Calculated properties

- orthorhombic Er2S3 (No. 62): DFT (r2SCAN) mean Er on-site force constant 135 N/m, mean S on-site force constant 121 N/m
- Na8SnP4 (Fd-3m): DFT (r2SCAN) mean Na on-site force constant 34 N/m, mean Sn on-site force constant 185 N/m, mean P on-site force constant 83 N/m
- orthorhombic TaSn2 (No. 70): DFT (r2SCAN) mean Ta on-site force constant 210 N/m, mean Sn on-site force constant 98 N/m
- Rh2O3(II)-type Fe2O3: r²SCAN+U mean Fe on-site force constant 229 N/m, mean O on-site force constant 197 N/m
- SrSi2 (P4332): DFT (r2SCAN) mean Sr on-site force constant 61 N/m, mean Si on-site force constant 132 N/m
- tetragonal ScFe4Al8 (No. 139): DFT (r2SCAN) mean Sc on-site force constant 101 N/m, mean Fe on-site force constant 182 N/m, mean Al on-site force constant 137 N/m
- monoclinic Mn(SeO4)2 (No. 12): r²SCAN+rVV10 mean Mn on-site force constant 437 N/m, mean Se on-site force constant 843 N/m, mean O on-site force constant 268 N/m
- hexagonal Al(IO3)3 (No. 173): DFT (r2SCAN) mean Al on-site force constant 274 N/m, mean I on-site force constant 600 N/m, mean O on-site force constant 239 N/m
- rhombohedral AuInS2 (No. 166): DFT (r2SCAN) mean Au on-site force constant 120 N/m, mean In on-site force constant 123 N/m, mean S on-site force constant 160 N/m
- rhombohedral Sr3Mn2O6 (No. 167): r²SCAN+U mean Sr on-site force constant 133 N/m, mean Mn on-site force constant 288 N/m, mean O on-site force constant 157 N/m
- monoclinic Mn2Ti3O8 (No. 12): r²SCAN+U mean Mn on-site force constant 114 N/m, mean Ti on-site force constant 346 N/m, mean O on-site force constant 204 N/m
- orthorhombic ScGe (No. 63): DFT (r2SCAN) mean Sc on-site force constant 122 N/m, mean Ge on-site force constant 126 N/m
- orthorhombic Na2PbI4 (No. 65): r²SCAN+rVV10 mean Na on-site force constant 23 N/m, mean Pb on-site force constant 58 N/m, mean I on-site force constant 37 N/m
- CrNb2O6 (P42/mnm): r²SCAN+U mean Cr on-site force constant 337 N/m, mean Nb on-site force constant 340 N/m, mean O on-site force constant 199 N/m
- monoclinic BiMnO(PO4) (No. 14): r²SCAN+U mean Bi on-site force constant 214 N/m, mean Mn on-site force constant 136 N/m, mean P on-site force constant 964 N/m, mean O on-site force constant 284 N/m
- triclinic MnTaO4 (No. 2): r²SCAN+U mean Mn on-site force constant 295 N/m, mean Ta on-site force constant 493 N/m, mean O on-site force constant 231 N/m
- monoclinic CsZn4(BO3)3 (No. 13): DFT (r2SCAN) mean Cs on-site force constant 38 N/m, mean Zn on-site force constant 194 N/m, mean B on-site force constant 615 N/m, mean O on-site force constant 336 N/m
- Cu3PtO6 (R3): DFT (r2SCAN) mean Cu on-site force constant 222 N/m, mean Pt on-site force constant 640 N/m, mean O on-site force constant 201 N/m
- SrNiO3 (Pm-3m): r²SCAN+U mean Sr on-site force constant 90 N/m, mean Ni on-site force constant 243 N/m, mean O on-site force constant 95 N/m
- orthorhombic Zr3O3N2 (No. 36): DFT (r2SCAN) mean Zr on-site force constant 340 N/m, mean O on-site force constant 198 N/m, mean N on-site force constant 249 N/m
- cubic Zn4B6O13 (No. 217): DFT (r2SCAN) mean Zn on-site force constant 189 N/m, mean B on-site force constant 506 N/m, mean O on-site force constant 397 N/m
- rhombohedral ZnNi4O8 (No. 166): r²SCAN+U mean Zn on-site force constant 126 N/m, mean Ni on-site force constant 502 N/m, mean O on-site force constant 251 N/m
- monoclinic AgVOF4 (No. 14): DFT (r2SCAN) mean Ag on-site force constant 49 N/m, mean V on-site force constant 714 N/m, mean O on-site force constant 279 N/m, mean F on-site force constant 143 N/m
- triclinic FeS2O6 (No. 2): r²SCAN+U mean Fe on-site force constant 152 N/m, mean S on-site force constant 948 N/m, mean O on-site force constant 349 N/m